At the HSE06 level, Na2HPO4·H2O (P-1) shows an electronic permittivity of 2.22, a refractive index of 1.49, a birefringence of 0.043, a reflectance below the gap of 0.039 and an electronic polarisability of 7.58 Å³ per formula unit.